First-principles data

We ran r2SCAN+rVV10 on the etch step (*N)3Si(NH2) + HCl(g) → (*N)3SiCl + NH3(g) (HCl replacing NH2) on amorphous Si$_3$N$_4$ substrate covered with NH$_2$ at 4.3 per nm² and NH at 4.3 per nm² (at the silicon atom originally bound to nitrogen at 1.72, 1.75, 1.77 and 1.77 Å, with the 1.72 Å bond being cleaved, 1.16 nm² slab model) (remark: one patch of a glass that a learned potential made; one site of one small amorphous model; the saddle covers only a later part of the step; the surface is metastable, as it has a lower form) and found that its calculated gap of the thin slab with its surface states (at the transition state) is 3.41 eV.